DFT results

When Y6ScIn5 (Immm) is calculated with r2SCAN meta-GGA, the nearest neighbours (Y–In) is 3.16 Å and the nearest neighbours (Y–Sc) is 3.33 Å. When ZrTi2NiPd3As4 (Pm) is calculated with r2SCAN meta-GGA, the field gradient Vzz (Zr) is -3.63 ×10²¹ V/m², the field gradient's asymmetry (Zr) is 0.06, the quadrupole coupling size (Zr) is 15.4 MHz, the highest NQR line (Zr) is 4.63 MHz, the field gradient Vzz (Ni) is -0.68 ×10²¹ V/m² and the field gradient's asymmetry (Ni) is 0.68. When Ti2Ni21B6 (Fm-3m) is calculated with r2SCAN meta-GGA, the mean Bader charge (Ti) is 1.53 e, the mean Bader charge (Ni) is -0.06 e and the mean Bader charge (B) is -0.28 e. We ran r²SCAN+U on Mg6MnCrO8 (P4/mmm) and found that its mean Bader charge (Mg) is 1.75 e, its mean Bader charge (Mn) is 1.48 e, its mean Bader charge (Cr) is 1.39 e and its mean Bader charge (O) is -1.67 e. We ran r2SCAN meta-GGA on CaLa8Co2 (C2/m) and found that its width of hyperbolic range is 0.00 eV and its mean interband ε2 from 800 to 2500 nm is 45. We ran HSE06 hybrid DFT on Na2PtSe2 (Cmc21) and found that its calculated band gap is 1.8 eV. We ran r2SCAN meta-GGA on BaCu3GaS4 (P3221) and found that its bulk over shear modulus is 2.09, its longitudinal sound speed is 4.89 km/s, its transverse sound speed is 2.65 km/s, its mean sound speed is 2.95 km/s, its Debye temperature is 325 K and its minimum lattice thermal conductivity is 0.77 W/(m K). We ran r2SCAN meta-GGA on SrCa2Zn4 (Immm) and found that its bulk modulus is 35 GPa. We ran r²SCAN shifted to the HSE06 gap on BiGaO3 (P21/c) and found that its onset of direct absorption at 1 per μm is 4.40 eV, its calculated onset above band gap is 0.10 eV, its onset of direct absorption at 10 per μm is 4.60 eV, its direct absorption at 589 nm is 0.00 per μm and its efficiency of an ideal solar cell 0.5 μm thick by direct absorption is 0.0 %. We ran r2SCAN meta-GGA on YbPt3Ga2 (P6/mmm) and found that its mean Bader charge (Yb) is 1.54 e, its mean Bader charge (Pt) is -0.91 e and its mean Bader charge (Ga) is 0.59 e. We ran r²SCAN+rVV10 on K3CrNp3S8 (R-3m) and found that its quadrupole coupling size (Cr) is 3.28 MHz and its highest NQR line (Cr) is 1.64 MHz. When FeCo7Rh2 (P-1) is calculated with r2SCAN meta-GGA, the mean Bader basin volume (Fe) is 10.7 Å³, the mean Bader basin volume (Co) is 11.0 Å³ and the mean Bader basin volume (Rh) is 15.1 Å³. When K3CaCe2O6 (C2/m) is calculated with r²SCAN+U, the site moments (Ce) is 0.49 μB. We ran r2SCAN meta-GGA on Ca4ScAg5 (P4/mmm) and found that its nearest neighbours (Sc–Ag) is 2.95 Å and its nearest neighbours (Ca–Ag) is 3.16 Å. When YHfCoAs2 (P63mc) is calculated with r2SCAN meta-GGA, the electron density of states mass is 2.3 m_e, the effective density of conduction states at 300 K is 9e+19 per cm³, the distance to the next conduction band is 0.06 eV, the hole mass is 0.44 m_e, the hole density of states mass is 1.4 m_e and the effective density of valence states at 300 K is 4.3e+19 per cm³. When Y2FeZnC (P4/mmm) is calculated with r2SCAN meta-GGA, the resistivity times mean free path along worst axis is 34.2 ×10⁻¹⁶ Ω m².